Simulation summary

At the r2SCAN+D3(BJ) level, triclinic C4N5S3 [P-1, No. 2] (P = 1 GPa) shows a maximum first-shell S–neighbour separation r_max of 1.723 Å and a volumetric strain of -5.116 %.
According to r2SCAN, monoclinic TaWS5 [C2/c, No. 15] (P = 4.5 GPa) has a maximum first-shell S–neighbour separation r_max of 2.958 Å and a volumetric strain of -4.552 %.